Task: estimate the r²SCAN result for NaLaHf2S6 (C2/m).
Answer: density ρ 4.50 g/cm^3, decomposition energy ΔEd (compound minus competing phases) 67 meV atom⁻¹ and cohesive energy 5.45 eV/atom

Q: What does a search for hops corrected in HSE06 (with a learned potential, which alone relaxed some or all structures) give for rhombohedral GaBiO3 (R3c) (ion: Cu, by: interstitial, directions: 1) (remark: here with no correction for the supercell's size)?
A: The HSE06 diffusion barrier for interstitial copper along the most favourable path is 0.87 eV.

Q: What does r²SCAN give for a (101) slab of monoclinic La3Si2O (C2/c)?
A: The E_surf is 0.82 J m⁻².

Q: What does r²SCAN give for rhombohedral V11O17 (R-3m) (remark: the magnetic order is undecided)?
A: The maximum local moment m_max is 1.83 μB, the μ_0M_s is 0.51 T, the magnitude of the spin polarisation of the Fermi-level density of states is 31 % and the lowest energy among non-FM spin configurations, referenced to FM is -4 meV per magnetic atom.

Task: estimate the r²SCAN result for a (111) slab of cubic Ru2FeTa (Fm-3m).
Answer: E_surf 3.12 J m⁻²

Task: estimate the r2SCAN+rVV10 result for monoclinic Bi4RhNi (Cm).
Answer: net magnetization 0.00 μ_B/atom

Task: estimate the PBEsol result for a (001) slab of monoclinic Zr3ScC3Br2 (P2/m).
Answer: work function 4.44 eV

Task: estimate the r²SCAN result for trigonal AlGaAu2O4 (P-3m1).
Answer: compression modulus 187 GPa